Computed values

BaSrCu<sub>4</sub>O<sub>4</sub> (barium strontium copper oxide) (I-4m2, No. 119) / PBEsol0 (remark: doubtful: it includes the strain energy of another functional's geometry) / energy of mixing from BaCu2O2 and SrCu2O2 in the I41/amd structure 8.665 meV/atom